Simulation summary

Within DFT-PBEsol, Cu65Al35 in the amorphous state (melt-and-quench method) (remark: one sample is partly crystalline; a learned potential made the glass) is found to have a typical distance from each Al atom to its closest Al neighbor of 2.73 Å, a typical Al-to-nearest-Cu distance of 2.43 Å and a typical distance from each Cu atom to its closest Cu neighbor of 2.44 Å.

Chemical (antisite) disorder in NiAl (No. 221) (LRO parameter 0.00, ordered = 1, random = 0) was studied in DFT-PBEsol (remark: the lattice partly rebuilt itself on relaxing; a cell changed shape, which a film might not allow), where its typical nearest-neighbour Al–Al separation equals 2.61 Å, its typical separation of Al from its nearest Ni neighbour equals 2.39 Å and its typical nearest-neighbour Ni–Ni separation equals 2.48 Å.

Within DFT-PBEsol, a random distribution of aluminum vacancies in RhAl (No. 221) (Al-site fraction 6%, overall site fraction 2.8/100) is found to have a typical nearest-neighbour Al–Al separation of 2.93 Å, a typical separation of Al from its nearest Rh neighbour of 2.53 Å and a typical nearest-neighbour Rh–Rh separation of 2.95 Å.

Antisite disorder in Re2Al (I4/mmm) (long-range order parameter -0.01, where 1 is ordered and 0 random) was studied in DFT-PBEsol (remark: a cell changed shape, which a film might not allow), where its typical nearest-neighbour Al–Al separation equals 2.64 Å, its typical separation of Al from its nearest Re neighbour equals 2.59 Å and its typical nearest-neighbour Re–Re separation equals 2.61 Å.